Task: estimate the transition-state theory on ωB97M-V//r2SCAN+rVV10 result for butylphosphonic acid adsorbed on methylated amorphous SiO2 (a model of SiOCH), with 2.8 Si-CH3 and 1.4 OH per nm² (1.45 nm² cell) (remark: not checked against measurements; one patch of a glass that a learned potential made; the slab may have a lower form).
Answer: Arrhenius desorption activation energy of the intact molecule at 250 °C 1.20 eV, decadic logarithm of the molecular desorption rate constant in s⁻¹ at 150 °C 5.1, decadic logarithm of the molecular desorption rate constant in s⁻¹ at 250 °C 7.9, decadic logarithm of the molecular desorption rate constant in s⁻¹ at 350 °C 9.7 and decadic logarithm of the molecular desorption rate constant in s⁻¹ at 450 °C 11.0

Task: estimate the transition-state theory on r2SCAN+rVV10 result for a lone Mo adatom on an Pd-doped Mo(110) surface (1/4 of top-layer sites substituted) (remark: not checked against measurements; the added element's arrangement is assumed).
Answer: jump rate per path along the easiest diffusion direction at 25 °C 1.2e-07 s⁻¹, jump rate per path along the easiest diffusion direction at 100 °C 0.00098 s⁻¹, jump rate per path along the easiest diffusion direction at 250 °C 28 s⁻¹ and jump rate per path along the easiest diffusion direction at 400 °C 8300 s⁻¹

Task: estimate the harmonic transition-state theory on RPBE//rev-vdW-DF2 result for the reaction Al(acac)(CH3)2* → Al(acac)(CH3)* + CH3* on Al/Rh-terminated RhAl(110) (acac: acetylacetonate) (remark: the saddle has no imaginary mode on a rigid slab; an earlier saddle may be higher; the reactant is unbound in this method, so this means little).
Answer: decadic logarithm of the forward rate coefficient in s⁻¹ at 200 °C 10.0, decadic logarithm of the forward rate coefficient in s⁻¹ at 300 °C 10.5 and decadic logarithm of the forward rate coefficient in s⁻¹ at 400 °C 10.8

Q: What does r2SCAN+rVV10 with HSE06 band edges give for F at an interstitial site in 1T-hafnium disulphide (remark: a lower state may be missing)?
A: The (+/−) transition level above the valence band is 0.59 eV and the (+/−) transition level below the conduction band is 1.26 eV.

Q: What does r2SCAN give for t-phase HfO2 (P42/nmc) with 12.5% Al (cation-site basis) and 3.12% compensating O vacancies (O-site basis) (clamped to the polar phase's (111) plane at 0% biaxial strain, in its own lowest orientation, one quasi-random Hf28Al4O62 cell) (remark: the same calculation in r2SCAN+rVV10 missed its lab check; the tetragonal cell is distorted, and is tetragonal only on average)?
A: The ⟨ε^S⟩, static relative permittivity is 23.9, the strain-clamped static relative permittivity normal to the film, c axis at about 55° to the normal is 24.0, the minimum principal value of the static relative permittivity tensor at fixed strain is 18.5, the intermediate principal component of the static permittivity tensor (clamped) is 24.6 and the highest principal static k value at fixed strain is 28.6.

Task: estimate the ωB97X-D3(BJ) result for gaseous Lu(OH)2⁺ (singlet, cation of: dihydroxolutetium).
Answer: zero-point energy E_ZP 0.712 eV, lowest harmonic frequency 147 cm^-1 and highest harmonic frequency 3951 cm^-1

Q: What does r2SCAN+rVV10 give for a polar o-phase (Pca21) Hf0.5Zr0.5O2 (010) film with 8 layers of metal ions and vacuum on both sides (polar axis c, Hf and Zr in alternate planes, bare) (remark: not checked against measurements)?
A: The surface formation energy (mean of both faces) is 2.20 J m⁻², the relative energy ΔE referenced to monoclinic P21/c bulk is 495.0 meV per cation, the E_rel of the parent crystal (reference: bulk monoclinic P21/c) is 38.7 meV per cation and the magnitude of the vacuum potential step across the slab is 0.00 eV.

Task: estimate the r2SCAN ΔSCF on r2SCAN+rVV10 geometries result for a surface Ru atom (bonded to 9 Ru, and to C of the adsorbate; 0.1 Å above the adsorbate-free surface's top heavy atom; one of 2 alike) beside intact adsorbed CH2 on bare (0001)-oriented ruthenium surface (coverage 0.99 per nm²).
Answer: E_B(Ru 3d5/2) (E_F = 0, calibrated to one experimental line) 279.76 eV, Ru 3d5/2 binding energy shift relative to the substrate peak -0.24 eV, Ru 3d5/2 XPS shift due to initial-state effects, measured from the substrate's own peak -0.18 eV and relaxation contribution to the Ru 3d5/2 chemical shift with respect to the substrate peak -0.06 eV

Q: What does r2SCAN on r2SCAN+rVV10 geometries give for a surface Al atom (bonded to 6 O; 3.6 Å below the adsorbate-free surface's top heavy atom) beside reacted F2 (split into 2 × F (on Al)) on amorphous Al2O3 with 7.2 OH per nm² (coverage 0.90 per nm²) (remark: one small patch, and a learned potential made the glass; the surface is metastable, as it has a lower form; other products may be lower)?
A: The initial-state Bader charge of Al (no core hole) is 2.51 e and the Q_Bader of Al (final state, incl. core-hole charge) is 2.99 e.

Task: estimate the RPBE//rev-vdW-DF2 result for SiH3F* dissociation to SiH2F* + H* over the Ru/Si-terminated CsCl-type RuSi(110) slab (remark: not checked against measurements).
Answer: Δ_rE for separately adsorbed species 0.06 eV

Q: What does ωB97X-D3(BJ) give for the transition state of the gas-phase oxidative addition RhCp(CO) + CH3OH → RhH(CH3O)Cp(CO) (singlet path)?
A: The imaginary frequency ν‡ (absolute value) is 1159 cm^-1 and the Hirshfeld partial charge summed over the first reactant's atoms is 0.20 e.

Task: estimate the RPBE//rev-vdW-DF2 result for the reaction NiCl* → Ni* + Cl* on Al/Ni-terminated NiAl(110) precovered with 7.5 Al(CH3) per nm² (0.94 nm² cell) (remark: the layer rearranges into a higher form than its reference, and a lower one may exist; an adsorbed state may be short-lived; the barrier may be too high, as the path starts above the reactants' lowest state; a reactant or product has no intact minimum).
Answer: activation barrier relative to the adsorbed reactant 0.54 eV

Task: estimate the HSE06 ΔSCF on r2SCAN geometries result for a Ga atom (neighbours O at 1.82, 1.84, 1.87 and 1.89 Å; nearest metal Zn at 3.11 Å) in reduced-density amorphous InGaZnO4 (ρ = 5.24 g cm⁻³) (defect-free, quenched sample 7) (remark: not checked against measurements; a learned potential made the glass).
Answer: ΔBE(Ga 2p) relative to the Ga mean in the defect-free film 0.09 eV

Task: estimate the ωB97M-V/SMD//B3LYP-D4 result for Si–F bond cleavage in Si(OH)3-F by NH3 in aqueous solution (3 further explicit waters, etchant at 1 mol/L, associative path) (remark: this method missed its lab check).
Answer: Gibbs free energy barrier at 25 °C (largest rise from the reactants or any preceding minimum) 71.4 kJ mol⁻¹, log10 of the pseudo-first-order Eyring rate constant per bond in s⁻¹ at 25 °C and 1 mol/L etchant 0.3 and log10 of the bimolecular Eyring rate constant per bond (L mol⁻¹ s⁻¹, 25 °C, dilute limit) 0.3

Task: estimate the binary-encounter-Bethe (BEB) theory on Hartree-Fock orbitals with an ωB97M-V threshold result for gaseous FeBr2(CO) (name: dibromo(carbonyl)iron) (remark: not checked against measurements; its ionization threshold is unsure; Hartree-Fock's electronic state may differ from DFT's).
Answer: maximum total EI cross section 13.4 Å² and peak position of the electron-impact ionization cross section 69 eV

Q: What does r2SCAN give for oxygen vacancy near the a-SiO2/a-InGaZnO4 interface (model 2) (0.4 Å into the amorphous SiO2 from interface 1, total charge +2, reaction: H in the O vacancy + H on a nearby anion → the vacancy + H2) (remark: one path at one site in one model; the end is hardly a minimum; no saddle lies above both ends; only H's modes are counted, with one too many at the saddle; not checked against measurements)?
A: The ZPE correction to E_a,fwd with ordinary hydrogen (protium) is -0.173 eV, the ZPE(TS) − ZPE(initial state), D isotope is -0.123 eV, the ΔZPE of the reverse barrier with hydrogen is 0.006 eV, the ZPVE correction to the reverse reaction barrier with D is 0.004 eV, the ΔE_ZPE (reaction, H) is -0.179 eV and the ZPE(final state) − ZPE(initial state), D isotope is -0.127 eV.